First-principles data

[r²SCAN+SOC] Sn4Si4CGe7 (space group #1), In-for-Si substitution (InSi) (site 4 of 4), site fraction 1/8: substitution energy = 0.3 eV
[HSE06 hybrid DFT] Mg-Ga-Al compound Mg6Ga5Al (space group #71), neutral vacancy on the Ga sublattice (VGa) (site 1 of 3), 36-atom supercell, referenced to the pure elements (remark: doubtful: it includes the strain energy of another functional's geometry): defect formation energy = 0.7 eV
[GGA-PBEsol] titanium vanadium sulfide (TiVS4) (space group #109): energy of formation = -1.0 eV/atom
[AM05] Ta-Pt compound TaPt2 (space group #139), (110) surface, 7.2 Å thin film: density of states within about 0.2 eV of the Fermi level = 0.557 states/eV per atom
[HSE06 hybrid DFT] Au-Ag-Sn compound AuAg4Sn (space group #38), (110) surface, 7.7 Å thin film: computed band gap = 0.0 eV
[PET-OMat-S (machine-learned potential)] Ga2SnTe (space group I-42d): shear modulus (Hill average) = 19.22 GPa, Young's modulus (Hill average) = 48.82 GPa, elastic constant C11 = 52.23 GPa, elastic constant C12 = 28.20 GPa, elastic constant C13 = 26.03 GPa, elastic constant C33 = 53.80 GPa
[PBEsol+DMFT] anti-CdI2-type Ti2O, Au-for-Ti substitution (AuTi), 12.5% Au doping: largest lasting moment of a d shell in the paramagnet = 0.218 μB, largest instantaneous moment of a d shell = 1.589 μB
[r²SCAN+rVV10] lithium manganese tin selenide (Li2MnSnSe4) (space group #82), neutral vacancy on the Sn sublattice (VSn), 32-atom supercell, referenced to the pure elements (remark: doubtful: it includes the strain energy of another functional's geometry): defect formation energy = 5.4 eV
[EAM (force field)] Ta-Mo compound Ta5Mo3 (space group #123), (110) surface, 6.8 Å thin film: surface energy = 2.1 J/m2
[BEEF-vdW] Cu3Si (space group Pm-3m), (311) surface, 9.7 Å film (remark: doubtful: it includes the strain energy of another functional's geometry): surface energy = 1.4 J/m2
[r2SCAN meta-GGA] Zr4V8W4C5N3 (space group Fmm2): mean distance from C to its 6 nearest neighbours = 2.197 Å
[optPBE-vdW] SrInB2O6 (space group #148), Pb-for-In substitution (PbIn), site fraction 1/4 (remark: doubtful: it includes the strain energy of another functional's geometry): substitution energy = 0.7 eV
[AM05] CdZn2S2Te (space group #44): computed widest gap near the Fermi level = 0.578 eV, computed gap between filled and empty levels = 0.578 eV
[HSE06 hybrid DFT] TlHCl2 (space group P21/m), sheet, 3 layers: computed smallest direct gap = 4.269 eV
[GGA-PBEsol] Ca-La-Ag compound CaLa2Ag6 (space group #191), (10-10) surface, 7.1 Å thin film (remark: doubtful): density of states within about 0.2 eV of the Fermi level = 0.917 states/eV per atom
[r2SCAN meta-GGA] Pd-Au-Ag compound Pd5Au2Ag (space group #55), neutral vacancy on the Au sublattice (VAu), cell size N_atoms = 32: density of states within about 0.4 eV of the Fermi level = 1.007 states/eV per atom
[AM05] 3R-CuAlO2, Co-for-Cu substitution (CoCu), site fraction 1/16 (remark: doubtful): computed widest gap near the Fermi level = 1.119 eV
[r²SCAN+SOC] Ba-Rh-Ag-In compound BaRhAg2In4 (space group #166) (remark: doubtful: it includes the strain energy of another functional's geometry): energy of formation = -0.3 eV/atom
[HSE06 hybrid DFT] sodium thorium arsenide (Na2ThAs2) (space group #164), neutral vacancy on the Th sublattice (VTh), cell size N_atoms = 45: computed widest gap near the Fermi level = 1.095 eV, computed gap between filled and empty levels = 0.000 eV, net spin moment of the cell = 4 μB, largest spin moment on one atom = 0.380 μB
[BLYP] VMoO5 (space group Cm), (010) surface, 3.7 Å film: computed band gap = 0.2 eV; vs measured: bulk VMoO5 (P4/n): optical gap = 0.9 eV (direct allowed plot, lower of two edges, photoacoustic spectroscopy)
[GGA-PBEsol] CaO4Cl2, neutral Cl vacancy in a sheet, 28-atom cell, from the pure elements: defect formation energy = 1.0 eV
[r2SCAN meta-GGA] IrNi3CuAl5 (space group P4mm): density of states within about 0.2 eV of the Fermi level = 0.321 states/eV per atom
[DFT-LDA] Fe-Ir compound Fe2Ir (space group #12), (001) surface, 17.5 Å thin film: net moment = 1.9 μB/atom
[GGA-PBEsol] vanadium molybdenum nitride (V3MoN4) (space group #187): density of states within about 0.4 eV of the Fermi level = 0.338 states/eV per atom, energy of mixing from MoN and VN in the P-6m2 structure = -27.85 meV/atom
[HSE06 hybrid DFT] lithium barium arsenide (Li2BaAs2) (space group #139), (100) surface, 9.0 Å thin film: surface energy = 0.8 J/m2
[HSE06 hybrid DFT] Mg2C3 (space group C2/m), Si substituting for C (5-fold site), 1 in 36: computed widest gap near the Fermi level = 1.899 eV, computed gap between filled and empty levels = 1.899 eV
[HSEsol] Hf2TaSe3Te3 (space group Cm): density of states within about 0.4 eV of the Fermi level = 0.309 states/eV per atom
[r2SCAN meta-GGA] rhodium antimonide (Rh2Sb) (space group #62): density of states within about 0.4 eV of the Fermi level = 0.626 states/eV per atom
[PBEsol+DMFT] Sr-Ru-Ga compound SrRuGa (space group #129): largest lasting moment of a d shell in the paramagnet = 0.105 μB, largest instantaneous moment of a d shell = 1.406 μB, mass enhancement of the quasiparticles = 1.121
[HSE12] (100) BaGeO3 surface (space group #19), 9.1 Å thin film: electron affinity = 1.1 eV
[GGA-PBEsol] Ba-Ca-Sn compound BaCa2Sn (space group #63), (110) surface, 9.5 Å thin film: density of states within about 0.2 eV of the Fermi level = 1.010 states/eV per atom
[r2SCAN meta-GGA] Ti-Pt-Pd-Ga compound Ti2PtPdGa2 (space group #187): lattice constant a = 4.383 Å, lattice constant c = 5.468 Å